Calculated properties

| crystal | space group | method | remark | result |
|---|---|---|---|---|
| Sc2Co2MnFeGe4 | C222 | DFT (LDA) | not the ground state | N(E) within ~0.2 eV of EF 0.790 states/eV per atom; spin polarization near the Fermi level -30.93 %; largest on-site spin moment 1.478 μ_B |
| diamond cubic tin | - | DFT-HSE06 | - | N(E) within ~0.2 eV of EF 0.010 states/eV per atom |